Computed values

| formula | space group | system | theory | remark | result |
|---|---|---|---|---|---|
| the gas-phase ligand exchange Sb(N(CH3)2)3 + AlCl3 → Sb(N(CH3)2)2Cl + Al(N(CH3)2)Cl2 | - | - | collision theory for hard spheres 5 Å across | not checked against measurements; no saddle was found, and the real rate may be far lower; the pair may be trapped as a complex | base-10 logarithm of an upper limit to the limiting high-pressure rate constant k_∞ in cm³ molecule⁻¹ s⁻¹ at 100 °C -9.6; base-10 logarithm of an upper limit to the limiting high-pressure rate constant k_∞ in cm³ molecule⁻¹ s⁻¹ at 200 °C -9.6; base-10 logarithm of an upper limit to the limiting high-pressure rate constant k_∞ in cm³ molecule⁻¹ s⁻¹ at 300 °C -9.5; base-10 logarithm of an upper limit to the limiting high-pressure rate constant k_∞ in cm³ molecule⁻¹ s⁻¹ at 400 °C -9.5 |
| chlorine diffusion along the CSL heterointerface of Rh(111) and O-terminated low-quartz SiO2(0001) | - | matched at 13:4 surface cells, rotated by 13.9°, SiO2 strained by -1.5% and -1.5% | DFT-PBEsol | the same calculation in r2SCAN missed its lab check; an idealized interface; metastable, as the host can rebuild around the defect | energy difference between the Cl interstitial or interstitialcy and the most stable state of Cl there 0.58 eV |
| initially clean Si(111)-(2×2) adatom–rest-atom surface after adsorption of 1.3 Cl atoms per nm² | - | 1.53 nm² cell | r2SCAN+rVV10 | - | broken backbonds per supercell 0 |
| a-InGaZnO (In:Ga:Zn = 10:1:1) | - | In atom (with a share of the trapped electrons; neighbours O at 2.12, 2.12 and 2.14 Å; nearest metal Ga at 2.69 Å; 2.64 Å from the defect) at interstitial H (charge -1; as a hydroxyl; nearest metals In at 2.6 Å, In at 2.6 Å, In at 2.8 Å, In at 2.9 Å and Zn at 2.9 Å) | DFT-r2SCAN | a learned potential made the glass; metals trap two of the electrons, and in HSE06 such forms are almost never as stable as charge +1; includes a lasting rearrangement of the glass | defect-induced increase in the s-electron population of the atom's sphere 0.14 |
| unfunctionalized NiAl(110) | - | ordered monolayer of the thiol C18H38S (R-SH → RS* + ½ H2, R = octadecyl) | optB88-vdW on rev-vdW-DF2 geometries | this kind of calculation missed its lab check | more stable of the coverages 3.46 and 4.33 by energy per molecule 3.46 molecules/nm² |
| gaseous TaCl5(NCMe) | - | name: (acetonitrile)pentachlorotantalum | binary-encounter-Bethe (BEB) theory on G0W0 levels//ωB97X-D3(BJ) | not checked against measurements | σ_ion (total, electron impact, 12 eV) 0.848 Å²; σ_ion (total, electron impact, 15 eV) 4.65 Å²; σ_ion (total, electron impact, 20 eV) 11.6 Å²; σ_ion (total, electron impact, 30 eV) 20.7 Å²; σ_ion (total, electron impact, 50 eV) 27.7 Å²; σ_ion (total, electron impact, 70 eV) 28.9 Å² |
| vacuum-separated ZrO2 (100) slab containing 8 cation planes and constructed from the tetragonal structure (space group P42/nmc) | - | indexed on a 3.6 × 3.6 × 5.2 Å cell, with 3 × (O added as a peroxide) on each face per 37 Å² cell | PBEsol on r2SCAN+rVV10 geometries | not checked against measurements; it may have no barrier to the lower form; only metastable | vacuum-level difference ΔE_vac between the two sides (absolute value) 0.36 eV |
| Hf0.5Zr0.5O2:Lu (Pca2₁, 6.25% cation-site substitution, 1.56% of O sites vacant for charge balance) | - | clamped to the polar phase's (001) plane at -2% biaxial strain, in its own lowest orientation, one quasi-random Hf15Zr15Lu2O63 cell | DFT-PBEsol | not checked against measurements | ΔE vs. polar Pca21 film -23.8 meV per formula unit |
| Cl/Ge(001)-(2×1), Cl-covered everywhere but the reaction site | - | reaction SnCl4(g) → SnCl3* + Cl* (dissociative adsorption) at the two atoms of one dimer (bare Ge and bare Ge), 2.56 nm² cell | r2SCAN+rVV10 | not checked against measurements | adsorption energy before reaction, E(adsorbed) − E(separated) -0.71 eV; E(product) − E(separated reactants) -1.87 eV |
| a-InGaO (In:Ga = 1:2) | - | O atom (bonded to 2 In and 1 Ga at 1.84 to 2.09 Å), defect-free, quenched sample 8 | DFT-r2SCAN | such values missed their lab check; a learned potential made the glass | C_Q(¹⁷O) -4.71 MHz; electric-field-gradient (EFG) asymmetry η 0.88 |
| CTi | Fm-3m | vacancy-assisted cadmium migration, on C's site, paired with a vacancy of C | RPBE on r2SCAN geometries | not checked against measurements; activation energies built on it missed their lab check | migration energy for three-dimensional diffusion 2.92 eV; highest transition-state energy among the impurity hops, referenced to the ground-state impurity–vacancy complex 1.88 eV |
| β-Si3N4(0001) with 6.0 NH2 and 6.0 NH per nm² | - | band of the symmetric N-H stretch of weakly hydrogen-bonded NH2 bonded to Hf and Si (2 modes per cell) at the reacting site after the step N-H* + N-Hf(NH2)3* → (N)2Hf(NH2)2* + NH3 (earlier: HfCl4 binds at N-H and loses Cl as HCl, then NH3 replaces the grafted group's Cl with NH2, releasing HCl (three times)), 1.5 nm² cell | rev-vdW-DF2 | not checked against measurements; the product may have lower forms | IR intensity per cell with the field normal to the surface 2.1 km/mol |
| AlN (wurtzite), Mg content 16.7% and Si content 16.7% of cation sites | - | (0001) film at +3% biaxial strain, one quasi-random Al32Mg8Si8N48 cell, lowest unconstrained path found for polarization reversal in 48 formula units | DFT-PBEsol | not checked against measurements | energy barrier to polarisation reversal, ΔE_b 70.6 meV per formula unit |
| a (111) superlattice of perovskite BaTiO3 and BaZrO3 | - | 1 and 1 cation planes in turn, stress-free, space group Fm-3m, pseudocubic axes a ≤ b ≤ c | PBEsol on r2SCAN+rVV10 geometries | not checked against measurements | site-averaged aa component of the Ba Born effective charge tensor 2.76 e; average Z*_bb(Ba) 2.76 e; average Born effective charge of Ba along the c axis 2.76 e; site-averaged aa component of the Zr Born effective charge tensor 6.72 e; average Z*_bb(Zr) 6.72 e; average Born effective charge of Zr along the c axis 6.72 e |
| elementary step RuH2(PF3)4* → RuH(PF3)4* + H* on RuAl(100) (Al termination) with CH3 pre-adsorbed at 2.5 per nm² | - | 1.61 nm² cell | harmonic transition-state theory on RPBE//rev-vdW-DF2 | an adsorbed state may be short-lived; only an estimate, as no saddle converged; may be too fast, as any rise to the separated fragments isn't counted; the reactant is unbound in this method, so this means little | log10 of the rate constant of the forward reaction in s⁻¹ at 200 °C 7.1; log10 of the rate constant of the forward reaction in s⁻¹ at 300 °C 8.0; log10 of the rate constant of the forward reaction in s⁻¹ at 400 °C 8.7 |
| reactant complex of the gas-phase reaction Mo(MeCp)(CO)(NO) + Si(OH)(OSiH3)3 → MoH(OSi(OSiH3)3)(MeCp)(CO)(NO) | - | singlet; second reactant: a molecular model of a lone silanol; surface modeled: silica | PBE0-D3(BJ)//ωB97X-D3(BJ) | not checked against measurements | 298 K enthalpy referenced to the isolated reactants -176.8 kJ mol⁻¹ |
| hexagonal La2O3 | P-3m1 | substitutional manganese on the lanthanum site, charge -1, spin 5/2, about C3v symmetry, nucleus: La with 7 O at 2.35 to 2.81 Å, 5.52 Å from the atom with the most spin | PBEsol on HSE06 geometries | - | net spin within the atom's Voronoi cell 0.004 electrons |
| SiH3(NMe2) adsorbed on bare InAs(110) | - | coverage 0.64 per nm², intact | r2SCAN+rVV10 | - | deformation energy of the surface 0.19 eV; E_def(adsorbate) 0.21 eV; E_int between the deformed adsorbate and surface -1.40 eV; nonlocal dispersion contribution to the adsorption energy -0.38 eV |
| Ge-substituted cubic BN (F-43m) ([Ge] = 1.3×10²¹ cm⁻³, 1.56% of N sites) | - | periodic array of neutral dopants, at the undoped r2SCAN lattice, site symmetry 3m, no spin-orbit coupling | DFT-r2SCAN | not checked against measurements; another form is close in energy, and other methods may prefer it; other states lie between the host-like edges | computed ΔE_g on doping (host-like band edges) 0.185 eV |
| MgO2Zn | Pmc2_1 | substitutional silicon on the oxygen site, an ordered alloy, on the 2a site with 2 Mg + 2 Zn neighbours at a mean 1.98 Å | G₀W₀@r2SCAN + r2SCAN relaxation energies | an unsure finite-size correction; a charge may not be stable; the host's gap may be too narrow; a doubtful quasiparticle; not converged with the cell's size; not checked against measurements | (2+/3+) triple donor level above the valence band 3.19 eV |
| cubic Y2O3 | Ia-3 | N on O's site next to Si on Y's site, charge +2, C1 symmetry, local vibrational mode: the highest of 5, shared by the defect's Si and N | DFT-r2SCAN | its lab check passed, but had no case like this | harmonic vibrational wavenumber 870 cm-1; ω_harm (defect ²⁸Si → ³⁰Si) 861 cm-1; harmonic vibrational frequency with the defect's ¹⁴N replaced by ¹⁵N 854 cm-1; harmonic wavenumber after ¹⁶O → ¹⁸O isotopic substitution of one oxygen atom 1.67 Å from the defect's silicon 869 cm-1 |
| H12Si108 model of a-Si:H with 10% H | - | reaction Si-Si + CH3OH → Si-OCH3 + H-Si of one molecule with one Si-Si bond, at one 2.38 Å bond picked as typical, with the attacked Si bonded to 4 Si, and the leaving Si to 4 Si at angles of 96°, 110° and 131° to the bond | PBE0-D3(BJ) on r2SCAN+rVV10 geometries | the same calculation in r2SCAN+rVV10 missed its lab check on reaction energies; a learned potential made the glass; some cells of the glass have a lower form; the search may have missed a lower form | net reaction energy E_rxn (reference: molecule in vacuum and empty glass matrix, negative values favorable) 1.73 eV |
| CH3CH2CH2CH3(ads) on Ir(100) | - | - | RPBE//rev-vdW-DF2 | the same calculation in rev-vdW-DF2 missed its lab check | adsorption energy E_ads (negative = bound) 0.28 eV; formation energy referenced to gas-phase CH4 and H2 2.66 eV |
| a-InGaZnO (In:Ga:Zn = 2:3:1) | - | Ga atom (bonded to 4 O; to 5 O without the defect; 2.37 Å from the defect) at an O vacancy (charge +2; the missing O was bonded to 2 In and 2 Ga; nearest metals Ga at 2.1 Å, In at 2.3 Å, Ga at 2.4 Å, In at 2.7 Å and Ga at 3.3 Å) | LAK on r2SCAN geometries | such values missed their lab check; a learned potential made the glass | ⁷¹Ga C_Q -20.2 MHz |